Simulation summary

At the transition-state theory on ωB97M-V//r²SCAN+rVV10 level, the reaction O-SiH2(NHtBu)* + H2O → O-SiH2(OH)* + tBuNH2 (co-reactant's ligand exchange; following O-H* + SiH2(NHtBu)2 → O-SiH2(NHtBu)* + tBuNH2; the grafted Si is bonded to two O of the surface) on hydroxylated monoclinic HfO2(-111), with 2.3 terminal OH and 2.3 bridging OH per nm² (1.31 nm² cell) (remark: r2SCAN+rVV10 missed its lab check on barriers; a higher saddle may lie on the way; the barrier may be largely the molecule's release from another site) shows a log10 of the reaction rate per free site in s⁻¹ from the gas at 1 Torr and 400 °C of -4.0, a log10 of the rate coefficient in s⁻¹ for crossing the barrier out of the adsorbed state at 100 °C of -15.0, a log10 of the rate coefficient in s⁻¹ for crossing the barrier out of the adsorbed state at 200 °C of -9.1, a log10 of the rate coefficient in s⁻¹ for crossing the barrier out of the adsorbed state at 300 °C of -5.2 and a log10 of the rate coefficient in s⁻¹ for crossing the barrier out of the adsorbed state at 400 °C of -2.5. According to DFT (r2SCAN), Bi at the Σ13 (320)[001] symmetric tilt grain boundary in fcc Cu (substituting for Cu 1.3 Å from the boundary plane, one solute atom per 0.69 nm²) (remark: this method missed its lab check) has a segregation energy from substitutional solution in bulk copper (negative when the solute is bound) of -0.61 eV. According to optB88-vdW//rev-vdW-DF2, Si2H6 adsorbed on the Si-terminated (111) face of NiSi2 after preadsorption of 1.7 PF3 species per nm² (1.15 nm² cell) (remark: the same calculation in rev-vdW-DF2 missed its lab check on clean surfaces) has an Ead (negative = bound) of -0.53 eV and a ΔΔE_ads vs. clean surface (positive = weaker binding) of -0.10 eV. According to HSE06-D3(BJ)//r²SCAN+rVV10 with a ωB97M-V cluster correction, the reaction N-H* + ZrCp(NMe2)3 → N-Zr(C5H5)(NMe2)2* + HNMe2 (first ligand exchange) on Si(100)-(2×1), with one NH2 and one H on each dimer, and every NH2 on the same side of the row (1.18 nm² cell) (remark: r2SCAN+rVV10 missed its lab check on barriers) has a reaction barrier with respect to the adsorbed initial state of 0.49 eV, a transition-state energy relative to the separated reactants of -0.31 eV, a transition-state energy relative to the adsorbed products of 0.73 eV and an overall barrier height including desorption, max(Ej − Ei) over all states i and later states j of 0.49 eV. According to PBEsol on HSE06 geometries, Cu on Si's site in 3C-SiC in F-43m (3C polytype, charge -1, spin 1, about C3v symmetry, nucleus: Cu with 4 C at 1.99 to 2.02 Å, part of the defect and with the most spin) (remark: not checked against measurements) has a ⁶³Cu quadrupole coupling constant CQ of 59.3 MHz. At the G0W0@ωB97X-D3(BJ)//ωB97X-D3(BJ) level, gaseous TeMe2 (name: dimethyltellurium) shows an EB of occupied level 1 (numbered from the HOMO, degenerate levels grouped) of 7.7 eV. At the hybrid DFT (HSE06) level, interstitial fluorine in amorphous indium gallium oxide (In:Ga = 2:1) (mean over 4 sites with 1 In + 1 Ga around the defect's anion) (remark: a learned potential made the glass; not checked against measurements; a lower hop is often missed; one hop doesn't show how mobile it is) shows a lowest barrier to a single site-to-site hop of F, q = -1 of 0.39 eV. At the r²SCAN+rVV10 level, the reaction La-O + CH3OH → La-OCH3 + H-O of one molecule with one La-O bond in a-La2Si2O7 (at one 2.36 Å bond picked for a low transition state, with the attacked La bonded to 6 O, and the leaving O to 1 Si and 2 La at angles of 101° and 165° to the bond, at the transition state) (remark: a learned potential made the glass; other bonds change too) shows an imaginary wavenumber ν̃‡ with the spectator glass atoms fixed of 77 1/cm, a leaving-group distance d(La–O_lg) at the attacked La of 2.81 Å, a La(attacked)–O(molecule) distance of 2.43 Å, an O(molecule)–H(transferred) distance of 1.10 Å and a distance between the leaving O and the transferred H of 1.35 Å. According to harmonic transition-state theory on rev-vdW-DF2, the surface reaction MoO(C6H6)_ads → MoO_ads + C6H6_ads over Mo(321) (remark: this method missed its lab check on barriers; an adsorbate's ring lies on the surface, and has nearly left its metal; no saddle was found on the path) has a decadic logarithm of the forward rate coefficient in s⁻¹ at 200 °C of 9.1, a decadic logarithm of the forward rate coefficient in s⁻¹ at 300 °C of 9.9 and a decadic logarithm of the forward rate coefficient in s⁻¹ at 400 °C of 10.6. According to r²SCAN+rVV10, interstitial B at the coincidence interface of C54 TiSi2(001) with two sheets of graphene (most stable interstitial site, one solute atom per 0.59 nm², matched at 1:4 surface cells, rotated by 0.1°, graphene strained by -2.8% and -3.4%, with a the shortest axis and c the longest) (remark: not checked against measurements; an idealized interface, with no sites tried inside the graphene) has a ΔE for moving the solute from an interstitial site in bulk TiSi2 to the segregation site (negative = downhill) of -0.22 eV. At the optB86b-vdW level, a bilayer of GaSe-type Ga2SSe (S-Ga-Ga-Se from the bottom) on H-MoTe2 midway between AbA BaaB and AbA CbbC stacking (sites lettered from the bottom, anions in capitals, strained to a common lattice) (remark: not checked against measurements; sensitive to the choice of valence shells) shows an energy relative to AbA BaaB stacking of 18.99 meV per unit cell and an interlayer separation measured between the facing planes of atoms of 3.423 Å. At the ωB97M-V//ωB97X-D3(BJ) level, the gas-phase reaction Sn(CH3)2(OH)2 + H2O → Sn(CH3)(OH)3 + CH4 shows a molar reaction enthalpy ΔrH at T = 298 K of -46.8 kJ/mol, a reaction Gibbs free energy (T = 100 °C, p = 1 bar) of -41.2 kJ/mol, a reaction Gibbs free energy (T = 200 °C, p = 1 bar) of -39.7 kJ/mol, a reaction Gibbs free energy (T = 300 °C, p = 1 bar) of -38.3 kJ/mol and a reaction Gibbs free energy (T = 400 °C, p = 1 bar) of -36.8 kJ/mol. At the HSE06 ΔSCF on r²SCAN+rVV10 geometries level, an O atom (in C6H18N3O3Zr; bonded to H and O; donating an H bond to O) of the adsorbed product of the step O-Zr(NMe2)3* + O3 → O-Zr(NMe2)2(NMeCH2-OOOH)* (earlier: Zr(NMe2)4 binds at O-H and loses NMe2 as HNMe2) on α-cristobalite SiO2(101) slab with single (Q3) silanols at a coverage of 4.9 nm⁻² (coverage 0.61 per nm²) (remark: not checked against measurements; the product may have lower forms; less sure, as electrons probably drifted into a level that the hole pulls down) shows an O 1s core-level shift with respect to O bound to another O in gaseous O3 of -2.27 eV. According to harmonic transition-state theory on optB88-vdW//rev-vdW-DF2, oxygen transfer to the surface (MoO2* → MoO* + O*) on Si-terminated Mo3Si(110) with an initial Si adatom density of 14.8 nm⁻² (1.35 nm² cell) (remark: the same calculation in rev-vdW-DF2 missed its lab check on clean surfaces' barriers; the surface itself rearranges; an adsorbed state may be short-lived; the layer has a lower arrangement that the search missed; the saddle has no imaginary mode on a rigid slab; a lower path, on which other bonds change too, may exist; the barrier may be too low, as DFT didn't follow the whole path) has a 300 °C reverse rate constant per site at unit coverages, log10(k/s⁻¹) of 0.2. According to LAK with a full core hole on r²SCAN geometries, an O atom (neighbours Zn at 2.00 Å (which has 4 O), In at 2.12 Å (5 O), In at 2.17 Å (5 O), In at 2.42 Å (6 O); 2.68 Å from the defect) at an O vacancy (charge +2; the missing O was bonded to 2 In and 2 Zn; nearest metals Zn at 2.2 Å, Zn at 2.7 Å, In at 2.8 Å, In at 3.0 Å and Zn at 3.1 Å) in amorphous ternary oxide containing indium and zinc in a mole ratio of 1 to 2 (1 eV broadening, energy scale calibrated to ZnO's measured peak) (remark: such values missed their lab check; a learned potential made the glass) has an O K-edge onset energy (σ = 0.25 Mb) of 530.92 eV, a centre of gravity of the oxygen K-edge X-ray absorption spectrum over 528–548 eV of 538.39 eV, an energy of the 1st of 3 peaks in the oxygen K-edge X-ray absorption spectrum of 532.2 eV, an energy position of oxygen K-edge XANES peak 2 of 3 of 535.4 eV and an energy of the 3rd of 3 absorption maxima at the oxygen K edge of 539.7 eV. According to r²SCAN with HSE06 band edges, F on As's site in luzonite Ga3AlAs4 in P-43m (an ordered alloy) has a maximum stable charge state of 2 e. At the hybrid DFT (HSE06) level, a pair made of silicon substituting for boron and carbon substituting for boron (SiB–CB) in hexagonal BN (at the measured lattice, charge +1, C1 symmetry) shows a mean C–N distance (defect C to 3 N neighbours) of 1.360 Å. At the G0W0@ωB97X-D3(BJ)//ωB97X-D3(BJ) level, gaseous IrH2F2 (name: difluorodihydridoiridium) (remark: not checked against measurements) shows an EB of occupied level 1 (numbered from the HOMO, degenerate levels grouped) of 9.9 eV, an EB of occupied level 2 (numbered from the HOMO, degenerate levels grouped) of 10.3 eV, an EB of occupied level 3 (numbered from the HOMO, degenerate levels grouped) of 10.8 eV, an EB of occupied level 4 (numbered from the HOMO, degenerate levels grouped) of 11.4 eV, an EB of occupied level 5 (numbered from the HOMO, degenerate levels grouped) of 11.9 eV and an EB of occupied level 6 (numbered from the HOMO, degenerate levels grouped) of 13.6 eV. According to r²SCAN+rVV10, the reaction F(g) → F(surface) on restructured form of adsorbate-free C54-TiSi2(001) after adsorbing 0.6 F per nm² (1.57 nm² cell) (remark: not checked against measurements; a rebuilt layer, which a real surface needn't reach) has an average reaction energy from zero to this coverage of -5.64 eV. According to r²SCAN+rVV10, a Si dangling bond (backed by two Si and one O) near the interface of SiO2 on Si(001) (model 3) (0.7 Å into the Si from interface 2, total charge 0, reaction: Si-H + HF → Si-F + H2) (remark: one path at one site in one model; an end point may not be fully relaxed; not checked against measurements) has a relative energy of the initial configuration (zero: neutral passivated defect alone + gaseous HF) of -0.17 eV, an E(TS) w.r.t. isolated passivated site (q = 0) + gas-phase HF of 1.05 eV and a ΔE_rxn (separated reactants → separated products) of -1.20 eV. According to PBEsol on r²SCAN geometries, iron substituting for silicon (FeSi) in ZrSi2 in Cmcm, no. 63 (the lowest of the inequivalent sites, rich limits set by the pure elements or spontaneous vacancies, ignoring other compounds) (remark: not checked against measurements) has a solution energy of Fe under Zr-rich conditions, relative to bulk Fe of 0.10 eV and a solution energy of Fe under Si-rich conditions, relative to bulk Fe of 1.24 eV. According to DFT (r2SCAN), an O atom (bonded to 3 Ga; 2.83 Å from the defect) at an O vacancy holding one H (charge -1; as H on metal; the missing O was bonded to 1 In and 2 Ga; nearest metals Ga at 1.7 Å, Ga at 2.1 Å, Ga at 2.5 Å, In at 3.2 Å and In at 3.4 Å) in a-In–Ga–Zn–O with cation ratio In:Ga:Zn = 1:2:1 (remark: not checked against measurements; a learned potential made the glass; metals trap two of the electrons, and in HSE06 such forms are almost never as stable as charge +1; includes a lasting rearrangement of the glass; without the cell's charged background, about 0.2 eV higher per unit of positive charge; with the core hole its sign may differ) has an initial-state contribution to the O 1s binding energy shift from the average over O atoms in the defect-free film of 0.40 eV and a defect-induced initial-state shift in the O 1s binding energy of the same atom of 0.34 eV. At the HSE06 ΔSCF on r²SCAN+rVV10 geometries level, an N atom (in C9H17HfN2; bonded to 2 C and Hf; N-C 1.45 to 1.46 Å, N-Hf 2.04 Å) of reacted HfCp(NMe2)3 (split into C9H17HfN2 (on O) and C2H6N (on Sn)) on bare rutile SnO2(110) (coverage 0.78 per nm²) (remark: not checked against measurements; other products may be lower) shows a core-level shift of N 1s, referenced to N bonded to 2 C and Hf in isolated HfCp(NMe2)3, mean of 3 such atoms of 1.03 eV. At the r²SCAN+rVV10 level, the TiN/Al0.67Sc0.33N/TiN stack in short circuit ((0001)-oriented wurtzite film, Ti-terminated (111) electrodes) (8 cation planes thick, ordered alloy with zigzag chains of the rarer cation, rock-salt TiN strained to fit the film, abrupt single-domain model, polarized from bottom to top, with one added N atom in the top electrode, one per 55 Å², neutral cell) (remark: not checked against measurements; the electrode is strained by up to 5.6%) shows an E_f of the added N vs. N2 at 0 K (uncorrected) of 5.12 eV, a defect-induced change in total Bader electron population of the bottom electrode's host atoms of -0.47, a number of electrons donated by the defect to the top electrode's own atoms (Bader analysis) of -0.53, a Bader charge of the added N of -0.99 e and a depth of the added N past the electrode's first metal plane of 3.16 Å.